First-principles data

We ran r2SCAN meta-GGA on an H atom (neighbours Ga at 1.62 Å (which has 3 O), In at 1.92 Å (4 O); nearest O at 2.53 and 2.53 Å) at an O vacancy holding one H (charge -1; as H on metal; the missing O was bonded to 1 In, 1 Ga and 2 Zn; nearest metals Zn at 1.7 Å, Zn at 1.8 Å, Ga at 1.8 Å, In at 2.6 Å and Zn at 3.3 Å) in a-InGaZnO4 obtained at a quenching rate of 270 K ps⁻¹ (remark: such values missed their lab check, which had only other elements; a learned potential made the glass; it may ionize in a larger cell; metals trap two of the electrons, and in HSE06 such forms are almost never as stable as charge +1) and found that its ²H C_Q is 0.091 MHz and its quadrupolar asymmetry parameter ηQ is 0.10.